Relaxed structures from a DFT study of interstitial H near the interface of Si3N4 on Si(111)

They can include metastable forms and reference structures, such as a clean host or a free molecule. Learned potentials proposed many of the starting structures, and made any amorphous part.

A periodic cell (H26N83Si172, charge +1), relaxed in r2SCAN:
281
Lattice="11.5491 0 0 0 13.3358 0 -0.9832 0.6514 26.3475" pbc="T T T"
Si 1.615 3.368 0.495
Si 7.392 6.51 0.479
Si 11.157 6.729 0.612
Si 3.611 6.935 0.564
Si 11.224 0.301 0.74
Si 5.269 3.6 0.705
Si 1.796 10.196 0.666
Si 5.685 10.21 0.716
Si 3.495 0.184 0.777
Si 9.311 10.24 0.941
Si 9.347 3.369 1.04
Si 7.494 0.188 1.151
Si 1.659 5.668 1.175
Si 11.327 9.042 1.33
Si 7.465 8.857 1.403
Si 5.418 5.754 1.548
Si 3.685 9.103 1.465
Si 1.577 12.401 1.509
Si 3.489 2.378 1.582
Si 7.251 2.478 1.625
Si 9.296 5.66 1.61
Si 5.47 12.409 1.552
Si 11.334 2.401 1.736
Si 9.431 12.422 1.818
Si 1.662 5.693 3.675
Si 7.445 8.984 3.807
Si 11.325 9.028 3.765
Si 3.636 9.058 3.825
Si 3.557 2.39 3.926
Si 5.504 5.751 3.907
Si 1.633 12.399 3.879
Si 5.485 12.412 3.894
Si 7.381 2.42 3.961
Si 11.307 2.378 4.043
Si 9.342 5.712 3.953
Si 9.422 12.394 4.096
Si 1.696 7.907 4.548
Si 3.559 4.62 4.643
Si 9.391 7.952 4.635
Si 3.573 11.274 4.622
Si 7.418 11.252 4.613
Si 5.481 1.287 4.724
Si 7.406 4.625 4.73
Si 11.312 4.628 4.661
Si 5.52 7.958 4.689
Si 11.332 11.226 4.71
Si 1.672 1.258 4.762
Si 9.327 1.307 4.762
Si 1.694 7.909 6.942
Si -0.258 4.611 7.028
Si 3.584 4.604 7.03
Si 9.377 7.942 6.998
Si 5.514 7.958 7.041
Si -0.233 11.274 7.044
Si 3.593 11.277 6.965
Si 7.411 11.279 6.987
Si 1.679 1.272 7.105
Si 5.511 1.289 7.071
Si 9.336 1.285 7.109
Si 7.439 4.62 7.071
Si 1.691 10.144 7.726
Si 9.351 10.176 7.721
Si -0.236 6.828 7.767
Si 3.603 6.811 7.811
Si 7.433 6.844 7.803
Si 5.497 10.187 7.81
Si 3.61 13.47 7.811
Si 1.651 3.513 7.857
Si 5.526 3.513 7.869
Si 9.356 3.501 7.873
Si -0.264 13.517 7.855
Si 7.404 13.49 7.877
Si 1.692 10.177 10.047
Si 9.351 10.177 10.042
Si -0.231 6.816 10.114
Si 3.633 13.462 10.143
Si 1.646 3.519 10.232
Si 9.346 3.479 10.249
Si 3.628 6.785 10.178
Si 7.416 6.83 10.151
Si 5.497 10.189 10.172
Si -0.256 13.55 10.223
Si 5.567 3.511 10.255
Si 7.4 13.484 10.27
Si -0.251 9.076 10.717
Si 3.609 2.359 10.835
Si 3.56 9.024 10.841
Si 7.446 9.066 10.846
Si 9.355 5.739 10.877
Si 1.693 12.393 10.88
Si 9.371 12.365 10.888
Si 1.684 5.754 11.014
Si -0.279 2.443 11.121
Si 5.548 5.723 11.114
Si 5.474 12.361 11.124
Si 7.444 2.35 11.171
Si -0.274 9.08 13.004
Si 3.604 2.352 13.13
Si 9.355 5.809 13.195
Si 3.481 9.047 13.152
Si 7.401 9.084 13.163
Si 9.383 12.344 13.209
Si 1.675 12.452 13.214
Si 1.78 5.807 13.401
Si 7.47 2.311 13.648
Si -0.294 2.576 13.55
Si 5.593 5.735 13.558
Si 5.406 12.318 13.562
Si 9.366 8.05 13.877
Si -0.196 11.253 13.884
Si 1.663 1.365 14.026
Si 5.437 8.09 14.001
Si 7.454 11.247 14.031
Si 3.643 4.479 14.089
Si 1.534 8.063 14.074
Si -0.249 5.037 14.197
Si 3.393 11.125 14.173
Si 9.539 1.073 14.283
Si 5.315 1.214 14.336
Si 7.632 4.663 14.342
H 7.643 11.042 15.501
N 9.682 8.229 15.597
N 5.389 8.691 15.626
N 0.156 11.224 15.625
N 1.945 1.453 15.737
N 3.527 3.877 15.693
H 7.09 2.161 15.791
N -0.541 5.877 15.814
N 1.043 8.432 15.799
N 3.006 10.456 15.815
N 9.857 13.594 15.845
N 8.083 4.826 16.043
H 9.373 9.123 15.969
N 4.772 1.231 16.07
H 6.144 8.348 16.218
Si 3.333 2.239 16.312
Si -0.419 7.619 16.308
Si 1.336 10.108 16.319
H 1.533 0.77 16.377
H -0.312 3.169 16.634
Si 9.717 5.016 16.625
Si 4.306 9.57 16.623
Si -0.577 12.405 16.646
N 7.149 2.26 16.805
N 10.266 3.389 16.823
Si 8.769 13.366 17.178
Si 7.095 3.952 17.264
Si 4.018 4.393 17.279
N 7.046 13.017 17.261
Si 5.943 1.155 17.368
N 5.621 4.625 17.522
H 3.22 7.633 17.505
H 8.185 7.841 17.531
N 9.673 11.911 17.642
H 3.526 12.432 17.573
H 1.978 5.421 17.668
N 5.225 10.569 17.672
N 0.653 13.055 17.731
N 3.66 8.505 17.791
N 3.25 2.868 17.894
N 2.917 5.521 18.04
N 10.847 8.157 18.048
N 1.009 10.4 18.023
Si 6.618 11.505 18.024
H 0.318 0.561 18.194
N 9.597 5.801 18.16
Si 9.64 2.724 18.26
N 9.392 1.049 18.413
Si 9.285 7.426 18.392
N 7.857 10.357 18.516
N 3.23 12.164 18.507
N 8.17 3.615 18.642
Si 1.564 11.94 18.705
H 10.208 5.41 18.869
N 5.136 1.431 19.018
Si 0.097 9.341 19.032
H 0.177 3.503 19.121
Si 9.249 11.22 19.111
Si 4.461 11.151 19.167
Si 4.438 8.368 19.296
N -0.597 2.916 19.404
N 6.133 8.111 19.369
H 7.344 1.09 19.543
Si 3.757 2.544 19.451
N 5.896 12.06 19.481
Si 3.068 5.566 19.746
Si 7.35 9.254 19.666
Si 8.707 0.675 19.922
H 1.648 1.669 19.925
N 8.484 7.778 19.988
N 10.357 10.177 19.99
N 3.706 7.113 20.147
Si 7.787 4.174 20.174
Si 5.592 13.578 20.164
N 4.052 4.149 20.276
N 6.603 5.409 20.295
N 4.136 9.807 20.262
N 8.6 12.336 20.281
N 1.183 8.998 20.362
N 1.522 11.967 20.442
N 2.436 1.964 20.497
N 1.512 6.105 20.545
Si 6.84 7.009 20.458
Si 2.203 7.683 20.829
H 9.091 7.89 20.805
Si 10.381 3.167 20.972
N 9.274 4.52 20.956
N 9.187 1.819 21.146
N 6.768 3.226 21.233
Si 5.498 4.401 21.215
N 7.215 9.944 21.206
N 4.382 12.967 21.268
Si 1.377 10.491 21.367
N 6.601 0.624 21.565
Si 2.783 12.506 21.619
Si 7.73 11.579 21.682
N 0.315 3.913 21.796
Si 10.225 10.16 21.753
Si 0.664 5.565 21.917
Si 7.622 1.952 21.963
Si 3.784 9.64 22.029
N 6.556 7.355 22.139
Si 2.076 1.937 22.209
N 2.758 10.928 22.339
N 2.742 8.251 22.375
Si 6.621 8.98 22.532
N 0.156 10.468 22.512
Si 9.414 5.014 22.55
N 10.697 6.193 22.566
N 9.125 11.223 22.571
Si 5.499 13.133 22.573
N 9.611 8.744 22.721
N 2.43 13.659 22.779
N 5.171 4.988 22.861
N 6.531 11.879 23.008
H 2.601 5.479 23.117
N 5.094 9.532 23.069
N 0.596 1.903 23.189
N 3.33 2.684 23.248
N 8.03 5.478 23.345
N 1.683 5.884 23.299
Si 6.432 6.114 23.37
Si 0.096 3.504 23.495
N 9.951 3.623 23.455
Si 10.509 7.544 23.565
N 7.818 1.898 23.664
Si 1.989 7.547 23.769
Si 8.915 9.992 23.756
Si 3.307 1.066 24.032
Si 4.383 3.849 23.998
N 4.974 13.905 24.013
N 0.432 8.225 24.11
N 7.318 9.534 24.075
Si 5.95 10.646 24.072
Si 0.205 9.976 24.167
Si 6.362 1.528 24.559
Si 9.13 2.632 24.595
Si 0.595 1.688 24.898
N 5.597 2.983 24.867
N 10.176 10.169 24.885
Si 8.249 5.607 25.032
H 3.901 8.017 24.968
H 2.036 11.21 24.979
N 9.526 7.052 25.138
H 8.784 7.77 25.125
N 0.644 3.469 25.166
H 6.259 3.658 25.241
N 6.696 6.446 25.16
N 2.967 7.67 25.171
H 4.956 12.248 25.216
H 3.364 5.566 25.319
N 1.139 10.844 25.274
N 2.17 0.979 25.386
N 10.353 1.45 25.357
N 3.869 4.691 25.39
H 10.136 11.056 25.37
N 5.064 11.245 25.378
N 8.538 4.006 25.628
H 7.682 13.34 25.606
H 8.158 11.271 25.846
N 7.087 0.782 25.867

A periodic cell (H26N83Si172, net moment 1 μB), relaxed in r2SCAN:
281
Lattice="11.5491 0 0 0 13.3358 0 -0.9832 0.6514 26.3475" pbc="T T T"
Si 11.127 6.401 0.352
Si 7.442 6.513 0.409
Si 1.62 3.382 0.485
Si 3.604 6.954 0.542
Si 11.223 0.332 0.732
Si 5.267 3.653 0.689
H 11.13 7.94 0.723
Si 5.704 10.215 0.711
Si 1.86 10.301 0.65
Si 3.518 0.241 0.772
Si 9.304 3.34 0.991
Si 9.301 10.358 0.952
Si 7.456 0.22 1.151
Si 1.676 5.67 1.17
Si 7.514 8.872 1.364
Si 3.697 9.125 1.445
Si 5.448 5.813 1.502
Si 11.389 9.479 1.536
Si 5.462 12.412 1.546
Si 1.602 12.478 1.503
Si 3.505 2.424 1.569
Si 7.215 2.493 1.601
Si 9.288 5.606 1.566
Si 11.319 2.432 1.71
Si 9.408 12.51 1.831
Si 1.667 5.727 3.654
Si 7.462 9.022 3.774
Si 3.646 9.093 3.806
Si 3.561 2.431 3.913
Si 7.38 2.464 3.939
Si 5.52 5.791 3.868
Si 9.369 5.754 3.902
Si 11.348 9.138 3.854
Si 1.639 12.44 3.875
Si 5.486 12.445 3.886
Si 11.305 2.413 4.019
Si 9.418 12.443 4.106
Si 1.71 7.942 4.539
Si 3.572 4.666 4.62
Si 11.32 4.661 4.642
Si 9.405 7.991 4.614
Si 3.576 11.307 4.613
Si 7.42 11.285 4.603
Si 1.675 1.3 4.748
Si 5.485 1.325 4.71
Si 7.427 4.675 4.697
Si 5.536 7.995 4.662
Si 9.324 1.355 4.756
Si 11.335 11.312 4.764
Si 1.7 7.942 6.932
Si -0.255 4.642 7.01
Si 3.591 4.639 7.011
Si 7.444 4.655 7.044
Si 5.52 7.99 7.018
Si 9.382 7.975 6.98
Si 3.593 11.306 6.956
Si 7.412 11.308 6.976
Si 1.68 1.31 7.094
Si 5.511 1.319 7.058
Si 9.335 1.324 7.103
Si -0.233 11.339 7.083
Si 1.691 10.178 7.723
Si 9.352 10.208 7.715
Si 1.656 3.549 7.844
Si 3.61 6.843 7.799
Si -0.233 6.858 7.752
Si 7.438 6.877 7.788
Si 5.498 10.215 7.799
Si 3.609 13.5 7.799
Si -0.264 0.237 7.874
Si 5.532 3.546 7.852
Si 9.356 3.538 7.863
Si 7.404 13.52 7.866
Si 1.691 10.198 10.043
Si 9.347 10.198 10.036
Si -0.232 6.838 10.101
Si 7.415 6.851 10.137
Si 3.628 13.482 10.131
Si 1.643 3.543 10.222
Si 5.566 3.531 10.24
Si 9.343 3.503 10.24
Si 3.628 6.806 10.168
Si 5.495 10.207 10.162
Si -0.258 13.585 10.234
Si 7.397 13.503 10.259
Si -0.254 9.095 10.711
Si 3.607 2.378 10.823
Si 3.558 9.043 10.838
Si 7.442 9.084 10.84
Si 9.354 5.761 10.868
Si 1.689 12.413 10.876
Si 9.368 12.386 10.882
Si 1.683 5.776 11.006
Si -0.283 2.472 11.127
Si 5.548 5.741 11.105
Si 5.47 12.378 11.113
Si 7.442 2.368 11.16
Si -0.281 9.086 12.998
Si 3.594 2.356 13.118
Si 3.471 9.052 13.15
Si 9.35 5.814 13.187
Si 7.391 9.088 13.157
Si 9.376 12.35 13.203
Si 1.665 12.456 13.21
Si 1.769 5.812 13.396
Si 7.461 2.313 13.637
Si -0.307 2.584 13.556
Si 5.588 5.738 13.551
Si 5.395 12.322 13.553
Si 9.358 8.055 13.87
Si -0.205 11.257 13.883
Si 1.651 1.368 14.018
Si 5.428 8.092 13.999
Si 7.445 11.252 14.021
Si 3.633 4.481 14.079
Si 1.522 8.066 14.072
Si -0.26 5.04 14.2
Si 3.38 11.127 14.174
Si 9.528 1.07 14.292
Si 5.303 1.216 14.326
Si 7.628 4.661 14.332
H 7.633 11.044 15.49
N 9.673 8.226 15.588
N 5.376 8.691 15.624
N 0.142 11.222 15.623
N 1.932 1.448 15.729
N 3.514 3.87 15.679
H 7.079 2.128 15.776
N -0.553 5.87 15.819
N 1.029 8.429 15.796
N 2.989 10.454 15.814
N 9.839 13.578 15.849
N 8.084 4.806 16.03
H 9.358 9.115 15.968
N 4.76 1.226 16.058
H 6.126 8.345 16.219
Si 3.321 2.233 16.302
Si -0.433 7.614 16.309
Si 1.319 10.105 16.321
H 1.522 0.761 16.367
H -0.312 3.158 16.646
Si 9.712 4.999 16.632
Si 4.288 9.565 16.624
Si -0.592 12.393 16.657
N 7.142 2.234 16.788
N 10.263 3.372 16.826
Si 7.092 3.927 17.244
Si 8.75 13.343 17.182
Si 4.013 4.384 17.264
N 7.028 12.996 17.253
Si 5.928 1.139 17.361
N 5.619 4.605 17.492
H 3.211 7.621 17.5
H 8.181 7.836 17.526
H 3.5 12.422 17.581
H 1.982 5.421 17.651
N 5.205 10.561 17.673
N 9.659 11.89 17.653
N 0.638 13.049 17.734
N 3.642 8.497 17.786
N 3.237 2.864 17.881
N 2.922 5.522 18.018
N 10.831 8.144 18.042
N 0.981 10.393 18.022
Si 6.6 11.49 18.028
H 0.305 0.555 18.199
N 9.575 5.787 18.16
Si 9.63 2.694 18.258
N 9.369 1.023 18.417
Si 9.27 7.413 18.396
N 7.839 10.346 18.521
N 3.206 12.15 18.514
N 8.158 3.591 18.621
Si 1.54 11.927 18.715
H 10.088 5.356 18.922
N 5.116 1.417 19.003
Si 0.077 9.325 19.036
H 0.151 3.485 19.123
Si 9.235 11.197 19.128
Si 4.442 11.143 19.174
Si 4.425 8.363 19.292
Si 3.742 2.535 19.439
N -0.602 2.866 19.397
N 6.118 8.1 19.354
H 7.324 1.053 19.536
N 5.877 12.053 19.475
Si 3.065 5.558 19.728
Si 7.334 9.24 19.67
Si 8.684 0.647 19.93
H 1.629 1.68 19.911
N 8.467 7.76 19.987
N 10.334 10.14 20.003
N 3.7 7.103 20.138
Si 7.774 4.156 20.153
Si 5.568 13.569 20.16
N 4.046 4.138 20.253
N 6.591 5.396 20.271
N 4.117 9.797 20.26
N 8.588 12.31 20.306
N 1.171 8.982 20.351
N 1.487 11.95 20.449
N 2.425 1.952 20.484
N 1.51 6.086 20.507
Si 6.817 6.996 20.451
Si 2.19 7.666 20.816
H 9.07 7.858 20.811
N 9.273 4.485 20.908
Si 10.37 3.13 20.968
N 9.166 1.792 21.143
N 6.757 3.217 21.213
Si 5.488 4.391 21.201
N 7.189 9.921 21.209
N 4.357 12.94 21.26
Si 1.344 10.468 21.378
N 6.556 0.639 21.556
Si 2.756 12.492 21.62
Si 7.734 11.533 21.708
N 0.317 3.884 21.766
Si 10.198 10.082 21.783
Si 0.64 5.548 21.866
Si 7.6 1.942 21.956
Si 3.755 9.627 22.029
N 6.517 7.344 22.124
Si 2.057 1.939 22.198
N 2.729 10.914 22.339
N 10.681 6.194 22.449
N 2.716 8.232 22.364
Si 9.407 5.009 22.494
Si 6.591 8.962 22.541
N 0.133 10.404 22.526
N 9.11 11.149 22.602
Si 5.48 13.124 22.563
N 5.15 4.978 22.838
N 9.585 8.674 22.751
N 2.411 13.657 22.77
N 6.522 11.877 22.998
H 2.566 5.443 23.092
N 5.065 9.534 23.063
N 0.585 1.906 23.187
N 3.317 2.681 23.232
N 7.999 5.43 23.264
N 1.651 5.859 23.262
N 9.942 3.619 23.418
Si 6.426 6.093 23.351
Si 0.089 3.515 23.482
Si 10.47 7.437 23.604
N 7.804 1.879 23.652
Si 1.952 7.52 23.756
Si 8.894 9.902 23.795
Si 3.291 1.067 24.021
Si 4.372 3.847 23.981
N 4.955 13.899 24.003
N 0.401 8.172 24.125
N 7.273 9.52 24.08
Si 5.934 10.644 24.064
Si 0.166 9.914 24.192
Si 6.347 1.524 24.551
Si 9.111 2.643 24.575
N 5.587 2.984 24.847
Si 0.582 1.699 24.895
Si 8.309 5.616 24.941
H 3.887 7.978 24.929
N 10.151 10.111 24.92
H 1.986 11.218 24.901
N 9.682 6.715 25.031
N 6.721 6.428 25.113
N 2.948 7.656 25.147
N 0.634 3.479 25.156
H 6.265 3.656 25.202
H 4.937 12.256 25.203
N 10.342 1.46 25.345
H 3.35 5.575 25.286
N 1.116 10.834 25.254
N 2.164 0.994 25.382
N 3.857 4.7 25.367
H 10.11 11.011 25.378
N 5.055 11.255 25.37
N 8.486 3.983 25.586
H 7.651 13.337 25.626
H 8.209 11.361 25.844
N 7.054 0.783 25.869

A periodic cell (H26N83Si172, charge -1), relaxed in r2SCAN:
281
Lattice="11.5491 0 0 0 13.3358 0 -0.9832 0.6514 26.3475" pbc="T T T"
Si 7.28 6.438 0.45
H 8.923 8.314 0.409
Si 1.62 3.438 0.49
Si 11.051 6.751 0.479
Si 3.578 6.939 0.578
Si 11.276 0.393 0.748
Si 5.238 3.565 0.707
Si 1.814 10.181 0.675
Si 5.785 10.178 0.73
Si 3.502 0.171 0.777
Si 9.341 3.399 1
Si 9.367 10.395 1.047
Si 7.511 0.216 1.16
Si 1.588 5.741 1.167
Si 7.634 8.78 1.254
Si 11.328 9.061 1.292
Si 3.744 9.11 1.45
Si 1.586 12.396 1.49
Si 5.507 12.397 1.54
Si 3.463 2.361 1.568
Si 7.252 2.493 1.599
Si 5.339 5.691 1.551
Si 9.238 5.674 1.575
Si 11.354 2.485 1.719
Si 9.507 12.579 1.828
Si 1.664 5.707 3.655
Si 7.481 8.968 3.682
Si 11.35 9.035 3.73
Si 3.663 9.049 3.807
Si 3.559 2.395 3.911
Si 7.39 2.427 3.938
Si 5.496 5.737 3.896
Si 9.344 5.715 3.912
Si 1.644 12.399 3.86
Si 5.502 12.409 3.877
Si 11.316 2.398 4.026
Si 9.441 12.425 4.095
Si 1.712 7.916 4.536
Si 7.448 11.232 4.543
Si 3.553 4.627 4.632
Si 11.314 4.643 4.645
Si 5.564 7.951 4.643
Si 9.406 7.959 4.595
Si 3.588 11.27 4.599
Si 1.677 1.26 4.74
Si 5.49 1.289 4.699
Si 7.415 4.632 4.708
Si 11.339 11.224 4.685
Si 9.338 1.328 4.76
Si 1.705 7.913 6.926
Si 3.601 11.278 6.944
Si 7.425 11.271 6.931
Si 5.517 1.291 7.049
Si -0.256 4.618 7.013
Si 3.583 4.604 7.018
Si 9.384 7.944 6.962
Si 5.528 7.956 7.002
Si -0.226 11.279 7.022
Si 1.683 1.277 7.086
Si 9.343 1.3 7.102
Si 7.441 4.622 7.051
Si -0.231 6.836 7.75
Si 1.698 10.149 7.711
Si 9.358 10.176 7.699
Si 1.65 3.516 7.848
Si 3.616 6.816 7.794
Si 7.443 6.848 7.784
Si 5.511 10.185 7.779
Si -0.259 13.521 7.842
Si 3.615 13.472 7.792
Si 7.411 13.483 7.845
Si 5.529 3.515 7.855
Si 9.358 3.512 7.869
Si 1.696 10.18 10.034
Si 9.354 10.18 10.023
Si -0.229 6.821 10.099
Si 7.421 6.832 10.134
Si 5.503 10.189 10.147
Si 3.635 13.464 10.126
Si 1.644 3.521 10.223
Si 5.569 3.512 10.242
Si 9.346 3.485 10.244
Si 3.633 6.786 10.164
Si 7.403 13.482 10.245
Si -0.253 13.553 10.211
Si -0.249 9.08 10.71
Si 3.61 2.361 10.828
Si 3.565 9.026 10.831
Si 7.449 9.067 10.834
Si 9.359 5.745 10.874
Si 1.696 12.395 10.873
Si 9.374 12.366 10.878
Si 1.686 5.758 11.005
Si -0.281 2.445 11.12
Si 5.553 5.725 11.105
Si 5.477 12.361 11.107
Si 7.445 2.347 11.159
Si -0.275 9.084 12.998
Si 3.602 2.353 13.124
Si 3.479 9.048 13.146
Si 9.357 5.811 13.193
Si 7.399 9.084 13.153
Si 9.382 12.345 13.201
Si 1.673 12.452 13.209
Si 1.773 5.809 13.397
Si 7.468 2.308 13.64
Si -0.3 2.573 13.554
Si 5.596 5.735 13.553
Si 5.403 12.319 13.551
Si 9.366 8.053 13.875
Si -0.199 11.255 13.886
Si 1.661 1.365 14.026
Si 5.435 8.092 14
Si 7.452 11.248 14.023
Si 3.64 4.482 14.084
Si 1.529 8.065 14.074
Si -0.253 5.039 14.207
Si 3.388 11.124 14.172
Si 9.534 1.066 14.293
Si 5.312 1.214 14.333
Si 7.636 4.66 14.342
H 7.637 11.042 15.493
N 9.679 8.229 15.594
N 5.386 8.698 15.625
N 0.148 11.225 15.628
N 1.945 1.452 15.737
N 3.521 3.88 15.688
H 7.091 2.15 15.79
N -0.545 5.876 15.826
N 1.037 8.434 15.8
N 2.999 10.457 15.815
N 9.848 13.587 15.856
N 8.092 4.813 16.04
H 9.364 9.119 15.971
N 4.77 1.233 16.066
H 6.138 8.354 16.218
Si 3.332 2.243 16.31
Si -0.425 7.621 16.317
Si 1.328 10.11 16.325
H 1.528 0.774 16.38
Si 9.72 5.01 16.645
Si 4.302 9.574 16.628
H -0.302 3.171 16.669
Si -0.585 12.4 16.66
N 7.148 2.252 16.803
N 10.274 3.386 16.854
Si 8.764 13.362 17.194
Si 7.099 3.944 17.262
Si 4.017 4.398 17.275
N 7.042 13.013 17.259
Si 5.938 1.153 17.371
N 5.624 4.622 17.5
H 3.225 7.631 17.509
H 8.191 7.857 17.54
H 3.512 12.432 17.573
H 1.984 5.433 17.666
N 5.218 10.575 17.673
N 9.669 11.908 17.664
N 0.648 13.059 17.733
N 3.659 8.507 17.792
N 3.247 2.876 17.889
N 2.924 5.532 18.034
N 10.841 8.16 18.049
N 0.993 10.404 18.025
Si 6.612 11.506 18.033
H 0.305 0.558 18.203
N 9.584 5.805 18.169
Si 9.64 2.717 18.289
N 9.382 1.043 18.431
Si 9.279 7.43 18.41
N 7.85 10.361 18.53
N 3.218 12.163 18.507
N 8.164 3.612 18.642
Si 1.553 11.94 18.714
H 10.08 5.367 18.937
N 5.126 1.435 19.01
Si 0.087 9.342 19.045
Si 9.244 11.215 19.14
H 0.151 3.513 19.167
Si 4.453 11.159 19.175
Si 4.436 8.378 19.302
N -0.606 2.898 19.439
N 6.129 8.115 19.369
H 7.329 1.067 19.536
Si 3.75 2.554 19.45
N 5.886 12.073 19.476
Si 3.066 5.577 19.746
Si 7.345 9.255 19.681
Si 8.688 0.669 19.943
H 1.639 1.688 19.922
N 8.478 7.777 20.001
N 10.345 10.161 20.01
N 3.706 7.122 20.148
Si 7.782 4.183 20.176
Si 5.581 13.588 20.168
N 4.053 4.158 20.266
N 6.593 5.417 20.282
N 4.127 9.816 20.261
N 8.593 12.33 20.312
N 1.183 9.004 20.359
N 1.502 11.97 20.446
N 2.432 1.974 20.491
N 1.514 6.114 20.531
Si 6.823 7.014 20.476
Si 2.2 7.689 20.835
H 9.08 7.882 20.825
N 9.275 4.531 20.935
Si 10.368 3.164 21.016
N 9.163 1.819 21.153
N 6.766 3.242 21.232
Si 5.494 4.412 21.22
N 7.202 9.937 21.216
N 4.369 12.96 21.262
Si 1.358 10.492 21.38
N 6.564 0.663 21.564
Si 2.768 12.513 21.623
Si 7.743 11.549 21.717
N 0.332 3.923 21.783
Si 10.211 10.108 21.795
Si 0.654 5.582 21.906
Si 7.605 1.965 21.975
Si 3.769 9.649 22.037
N 6.522 7.356 22.145
Si 2.07 1.959 22.209
N 2.743 10.937 22.337
N 2.731 8.259 22.379
Si 9.417 5.048 22.528
N 10.699 6.216 22.527
N 0.149 10.444 22.527
Si 6.604 8.977 22.553
N 9.121 11.178 22.607
Si 5.488 13.145 22.571
N 9.604 8.708 22.761
N 2.419 13.674 22.771
N 5.168 4.99 22.859
N 6.531 11.899 23
H 2.6 5.489 23.104
N 5.081 9.559 23.062
N 0.6 1.931 23.192
N 3.334 2.692 23.234
N 8.043 5.511 23.321
N 1.681 5.892 23.282
N 9.948 3.615 23.392
Si 6.441 6.105 23.392
Si 0.1 3.537 23.49
N 7.814 1.904 23.668
Si 10.472 7.485 23.662
Si 1.971 7.55 23.783
Si 8.906 9.933 23.806
Si 3.297 1.078 24.03
Si 4.383 3.853 23.998
N 4.962 13.914 24.01
N 0.421 8.215 24.131
N 7.287 9.545 24.081
Si 5.946 10.665 24.072
Si 0.196 9.955 24.192
Si 6.36 1.53 24.567
Si 9.125 2.676 24.588
Si 0.592 1.727 24.905
N 5.605 2.993 24.859
N 10.176 10.174 24.912
Si 8.332 5.71 25.013
H 3.899 7.978 24.994
H 2.063 11.157 24.984
N 6.687 6.413 25.148
N 9.653 6.894 25.127
N 0.637 3.511 25.16
H 6.28 3.672 25.209
N 2.953 7.659 25.181
H 4.935 12.257 25.23
N 10.358 1.487 25.349
H 3.31 5.53 25.327
N 1.151 10.831 25.277
N 2.167 1.006 25.384
N 3.845 4.673 25.389
H 10.121 11.079 25.363
N 5.06 11.255 25.377
N 8.541 4.039 25.593
H 7.678 13.328 25.622
N 7.07 0.765 25.867
H 8.176 11.345 25.927
